Computed values

DFT (r2SCAN) predicts that tin at the aluminum position in SrGa₃Al₄ (P4/mmm) (1-in-16 replacement) (remark: doubtful) has a substitution energy of 0.65 eV.

MACE-MPA-0 (machine-learned potential) predicts that Ge substituting for Nb in cubic perovskite BaNbO3 (Pm-3m) (1 in 8) has a substitution energy of 3.13 eV.

r2SCAN+rVV10 predicts that lithium at the niobium position in NbS (P3m1) (1-in-18 replacement) has a substitution energy of -0.95 eV.

DFT (PBEsol) gives zinc at the germanium position in rutile GeO₂ (1-in-16 replacement) a substitution energy of 4.52 eV.

DFT (r2SCAN) gives Al substituting for Ge in Zr2TiGeO8 (I-4) (1 in 4) a substitution energy of -1.07 eV.

r2SCAN+D3(BJ)-ATM gives phosphorus at the oxygen position in LaLuCu₂O₂Se₂ (P4mm) (1-in-8 replacement) a substitution energy of 8.03 eV.

DFT (PBEsol) predicts that gold at the silver position (3-fold site) in Ag₃SiF₇ (Cm) (1-in-9 replacement) has a substitution energy of 1.11 eV.

DFT (PBEsol) predicts that iodine at the selenium position in wurtzite MgSe (1-in-36 replacement) has a substitution energy of 1.92 eV.

SG4 gives germanium at the phosphorus position (site 3 of 4) in In₅AlP₄As₂ (Pm) (1-in-16 replacement) (remark: doubtful: it includes the strain energy of another functional's geometry) a substitution energy of 1.36 eV.

mBEEF gives phosphorus at the arsenic position (site 5 of 6) in Ga₂AlB₃As₆ (P1) (1-in-24 replacement) (remark: doubtful: it includes the strain energy of another functional's geometry) a substitution energy of -0.26 eV.

WC predicts that fluorine at the oxygen position (site 1 of 3) in Ba₅Co₅O₁₄ (P3̄m1) (1-in-14 replacement) (remark: doubtful: it includes the strain energy of another functional's geometry) has a substitution energy of -1.76 eV.

hybrid DFT (HSE06) predicts that Rb substituting for K in FrKCl2 (R-3m) (1 in 7) (remark: doubtful: it includes the strain energy of another functional's geometry) has a substitution energy of -0.01 eV.

r2SCAN+SOC gives Nb substituting for V in A15 V3Pt (Pm-3n) (1 in 24) (remark: doubtful: it includes the strain energy of another functional's geometry) a substitution energy of 0.31 eV.

vdW-DF2 predicts that tantalum at the vanadium position in VMo₂CrN₄ (P3m1) (1-in-4 replacement) (remark: doubtful: it includes the strain energy of another functional's geometry) has a substitution energy of 0.05 eV.

DFT (r2SCAN) predicts that indium at the germanium position in KGeH₃ (P2₁/m) (1-in-6 replacement) has a substitution energy of 1.12 eV.

hybrid DFT (HSE06) predicts that gold at the platinum position in CaLaPt₄ (F4̄3m) (1-in-16 replacement) has a substitution energy of 0.67 eV.

hybrid DFT (HSE06) predicts that tin at the magnesium position in CaMgCu (P2₁/c) (1-in-8 replacement) has a substitution energy of -1.07 eV.

DFT (PBEsol) gives Cd substituting for Pd in Pt5Pd (P4/mmm) (1 in 4) a substitution energy of -0.75 eV.

r2SCAN+rVV10 gives platinum at the tin position in stannite Cu₂ZnSnSe₄ (1-in-4 replacement) a substitution energy of 1.73 eV.

DFT (r2SCAN) gives Al substituting for Si in Ba3Ga2Si2 (C2/m) (1 in 10) a substitution energy of 0.73 eV.

hybrid DFT (HSE06) predicts that copper at the silicon position in TbNi₂Si₂ (I4/mmm) (1-in-10 replacement) (remark: doubtful: it includes the strain energy of another functional's geometry) has a substitution energy of -5.24 eV.

MACE-MPA-0 (machine-learned potential) gives copper at the zinc position in BeZnS₂ (Pna2₁) (1-in-8 replacement) a substitution energy of 1.38 eV.

AM05 gives germanium at the silicon position (site 5 of 5) in HfCo₂NiSi₅ (P3m1) (1-in-20 replacement) (remark: doubtful: it includes the strain energy of another functional's geometry) a substitution energy of 0.57 eV.

hybrid DFT (HSE06) gives phosphorus at the nitrogen position in H₄MnAs₃NS₆ (R3) (1-in-4 replacement) (remark: doubtful: it includes the strain energy of another functional's geometry) a substitution energy of 2.42 eV.